Simulation summary

Calculations on the V$_{\mathrm{N}}$–Si$_{\mathrm{N}}$ center in β-trisilicon tetranitride (charge -1, spin 1/2, on the N site with 3 Si at a mean 1.74 Å and the N site with 3 Si at a mean 1.74 Å, about C1 symmetry, nucleus: Si with 2 N at 1.77 Å and 2 Si at 2.17 to 2.48 Å, 3.1 Å from the atom with the most spin) with r2SCAN on HSE06 geometries (remark: this charge is never the stable one; the isotropic part lacks core polarization) yield an isotropic ²⁹Si hyperfine coupling a of -174 MHz and an axial ²⁹Si hyperfine coupling b (A∥ = a + 2b) of -5.06 MHz.